DFT results

formula  symmetry  case  method  strain perpendicular to the (110) plane [%]
GeSe2  I-42d, tetragonal  (110) in-plane biaxial strain of -0.5%  HSE06  0.498
MnSn2  I4/mcm, tetragonal  (110) in-plane biaxial strain of -1.2%  r2SCAN  0.810